Computed values

HISS run on (001)-oriented orthorhombic Br3CdTl surface (Pnma), 7.6 Å thick layer finished: calculated VBM–CBM gap = 4.7 eV
HISS run on Sc4ZrCu5 (P4/mmm) finished: calculated VBM–CBM gap = 0.0 eV
DFT-HSE06 run on (10-10)-oriented hexagonal CuInSc surface (P-62m), 12.7 Å thick layer finished: calculated VBM–CBM gap = 0.0 eV
HSEsol run on monoclinic InS2Sb3Te4 (Pm) finished: calculated VBM–CBM gap = 0.6 eV
HSEsol run on MgN2Zr, (001)-oriented slab, thickness ≈ 11 Å, indexed as {11-20} in the underlying hexagonal cell, Ca substituted for the outermost Mg finished: calculated VBM–CBM gap = 2.2 eV
DFT-PBEsol run on orthorhombic ordered Hf0.25Ti0.75Si (Pmc21) finished: calculated VBM–CBM gap = 0.0 eV
DFT-PBEsol run on Sr6As3P (Cm) finished: calculated VBM–CBM gap = 0.6 eV
DFT (LDA) run on (001)-oriented orthorhombic AgHfSc surface (Pnma), 12.0 Å thick layer finished: calculated VBM–CBM gap = 0.0 eV